- trigonal LiB₆N₄ (P3̄m1, trigonal): r2SCAN magnetic moment 0.00 μ_B/atom
- TiPd8Zn7 (P4/mmm): r2SCAN magnetic moment 0.00 μ_B/atom
- trigonal Na₃AgY₄CdF₁₈ (P3, trigonal): r2SCAN magnetic moment 0.00 μ_B/atom
- cubic CaMgPt₆ (Fm3̄m, cubic): r2SCAN magnetic moment 0.00 μ_B/atom
- BaCu3 (R3m): r2SCAN magnetic moment 0.00 μ_B/atom
- trigonal Hf₃Hg₄B₄ (P3̄m1, trigonal): r2SCAN magnetic moment 0.00 μ_B/atom
- triclinic AgIn₇Ge₇O₂₄(SO₄) (P1, triclinic): r2SCAN magnetic moment 0.00 μ_B/atom
- tetragonal Y₃NiSb₃ (P4/nmm, tetragonal): PBEsol magnetic moment 0.00 μ_B/atom
- monoclinic Cu₁₆Zn₈Sn₈OTe₇Se₂₄ (Cm, monoclinic): HSEsol magnetic moment 0.00 μ_B/atom
- trigonal CsMg₆Ti₁₁Cd₃ZnB₃₀ (P3m1, trigonal): r2SCAN magnetic moment 0.00 μ_B/atom
- KHf10O2N9 (P-3m1): r2SCAN magnetic moment 0.00 μ_B/atom
- trigonal SrO (P3̄m1, trigonal): r2SCAN magnetic moment 0.00 μ_B/atom
- rhombohedral CaYHf₂N₄ (R3̄m, rhombohedral): r2SCAN magnetic moment 0.00 μ_B/atom
- orthorhombic BaLa₂Sn₂Se (Pmmn, orthorhombic): r2SCAN+rVV10 magnetic moment 0.00 μ_B/atom
- trigonal Ag (P3̄1m, trigonal): r2SCAN+rVV10 magnetic moment 0.00 μ_B/atom
- monoclinic Ag₁₀Ru(PO₄)₄F (C2, monoclinic): r2SCAN (remark: the magnetic order is undecided) magnetic moment 0.09 μ_B/atom